Simulation summary

With r2SCAN, we obtain for 4Hc-tantalum(IV) selenide in P6_3mc (under biaxial strain of +1% in the (0001) plane) a density of states within about 0.4 eV of the Fermi energy of 0.647 states/eV per atom.
Calculations on Sn2In3AlMn6Zr in P-6m2 (ferromagnetic configuration) with r2SCAN yield a density of states within about 0.4 eV of the Fermi energy of 0.706 states/eV per atom, a DOS spin polarization near EF of -41.08 % and a maximum local spin moment of 2.823 Bohr magnetons.
With BEEF-vdW, we obtain for CdErCsTe3 in Cmcm (+1.5% uniaxial deformation along [001]) a density of states within about 0.4 eV of the Fermi energy of 0.805 states/eV per atom, a DOS spin polarization near EF of -72.81 % and a maximum local spin moment of 2.555 Bohr magnetons.
Calculations on NiPtFeMn in Pmmm with BLYP yield a density of states within about 0.4 eV of the Fermi energy of 0.867 states/eV per atom and a maximum local spin moment of 3.214 Bohr magnetons.
Calculations on Pd5Mn in Amm2 (uniaxially strained by +1.5% along [100], zero transverse strain) with HSE06 yield a density of states within about 0.4 eV of the Fermi energy of 0.734 states/eV per atom, a DOS spin polarization near EF of -20.11 % and a maximum local spin moment of 4.494 Bohr magnetons.
With r2SCAN, we obtain for HgCd2ZnLa4Si4 in C2 (P = 3 GPa) a density of states within about 0.4 eV of the Fermi energy of 0.545 states/eV per atom.
With MVS, we obtain for Al3In3N4As2 in P3m1 a density of states within about 0.4 eV of the Fermi energy of 0.130 states/eV per atom.
With r2SCAN, we obtain for Ag2Au6CaSr3 in F222 (P = 1 GPa) a density of states within about 0.4 eV of the Fermi energy of 0.336 states/eV per atom.
With vdW-DF-cx, we obtain for NbSn2TiSe8 in P3m1 (under biaxial strain of -3% in the (0001) plane) a density of states within about 0.4 eV of the Fermi energy of 0.319 states/eV per atom.
Calculations on Cu4Ru2NiAl9 in P4mm with PBEsol yield a density of states within about 0.4 eV of the Fermi energy of 0.287 states/eV per atom.
Calculations on Zn4TaSc in P6_3mc with r2SCAN+SOC yield a density of states within about 0.4 eV of the Fermi energy of 0.910 states/eV per atom.
Calculations on TaSe5 in Cmcm with mBEEF yield a density of states within about 0.4 eV of the Fermi energy of 0.316 states/eV per atom.
Calculations on Al2W3Ti3C4 in P3m1 (uniaxially strained by +1.6% along [0001], zero transverse strain) with LDA yield a density of states within about 0.4 eV of the Fermi energy of 0.383 states/eV per atom, a strain-induced change in total energy of 3.656 meV/atom and a σ_uniaxial (tensile > 0) of 6.128 GPa.
With HSE06, we obtain for Zn3Np in Pm-3m (remark: not the ground state) a density of states within about 0.4 eV of the Fermi energy of 0.907 states/eV per atom and a maximum local spin moment of 3.617 Bohr magnetons.
With r2SCAN, we obtain for Sn3Gd in P4/mmm a density of states within about 0.4 eV of the Fermi energy of 0.499 states/eV per atom and a maximum local spin moment of 7.188 Bohr magnetons.
Calculations on TiHf7C2N2 in Pmm2 with PBEsol yield a density of states within about 0.4 eV of the Fermi energy of 0.508 states/eV per atom.